DFT-r2SCAN gives Nb$_{12}$P$_{7}$ (No. 174) a resistivity × MFP, worst axis of 62.2 ×10⁻¹⁶ Ω m². DFT-r2SCAN predicts that La$_{4}$RuAg$_{3}$ (No. 123) has a resistivity × MFP, worst axis of 27.2 ×10⁻¹⁶ Ω m². DFT-r2SCAN gives CaY$_{4}$Pd$_{5}$ (No. 123) a resistivity × MFP, worst axis of 13.4 ×10⁻¹⁶ Ω m². DFT-r2SCAN predicts that CoRuS$_{4}$ (No. 14) has a resistivity × MFP, worst axis of 276 ×10⁻¹⁶ Ω m² and a spin polarisation of the current of 100 %. DFT-r2SCAN predicts that Sr2PtZn3Sn4 (P-4m2) has a resistivity × MFP, worst axis of 38.8 ×10⁻¹⁶ Ω m². DFT-r2SCAN gives Mg2Ir4In2B (I4/mmm) a resistivity × MFP, worst axis of 17.4 ×10⁻¹⁶ Ω m². DFT-r2SCAN gives Zr$_{2}$Ir$_{3}$Ga (No. 194) a resistivity × MFP, worst axis of 17.1 ×10⁻¹⁶ Ω m². DFT-r2SCAN gives Ca$_{2}$C$_{2}$At (No. 15) a resistivity × MFP, worst axis of 50.3 ×10⁻¹⁶ Ω m². DFT-r2SCAN gives Ti$_{2}$AlN (No. 160) a resistivity × MFP, worst axis of 19.3 ×10⁻¹⁶ Ω m². DFT-r2SCAN gives Ca$_{3}$CuAu$_{6}$Ge$_{4}$ (No. 44) a resistivity × MFP, worst axis of 40.7 ×10⁻¹⁶ Ω m². DFT-r2SCAN gives Pd$_{6}$SnBi (No. 123) a resistivity × MFP, worst axis of 22.1 ×10⁻¹⁶ Ω m². r²SCAN+rVV10 gives La$_{6}$As$_{5}$S (No. 12) a resistivity × MFP, worst axis of 43.0 ×10⁻¹⁶ Ω m². DFT-r2SCAN predicts that Y3Zn9Al2 (Immm) has a resistivity × MFP, worst axis of 23.3 ×10⁻¹⁶ Ω m². DFT-r2SCAN gives NbAgAu (No. 129) a resistivity × MFP, worst axis of 22.4 ×10⁻¹⁶ Ω m². r²SCAN+rVV10 gives Ba$_{2}$Pd$_{6}$BiTe (No. 12) a resistivity × MFP, worst axis of 34.5 ×10⁻¹⁶ Ω m². DFT-r2SCAN predicts that SrAg10Al2 (Fmmm) has a resistivity × MFP, worst axis of 18.8 ×10⁻¹⁶ Ω m².